With r2SCAN, we obtain for KScZr2O6 (Amm2) an average electron effective mass of 1.56 m_0. With PBEsol, we obtain for rock-salt LuBi (Fm-3m) (-0.8% uniaxial strain along [111]) a lowest zone-centre optic mode frequency (negative when imaginary) of 119.9 cm-1. With LDA, we obtain for a sheet of In6SSe5 (ε_biax = -1.2% in plane) an elastic strain energy of 2.320 meV atom⁻¹ and an average in-plane stress σ2D (+ tensile, − compressive) of -0.946 N/m. With PET-OMAD-S+D3(BJ) (machine-learned potential), we obtain for orthorhombic MoSe4W (Pmmn) (-4.5% axial strain along [001] at fixed cross-section) (remark: without LO-TO splitting) a highest-frequency Γ mode without LO–TO splitting of 357 cm-1.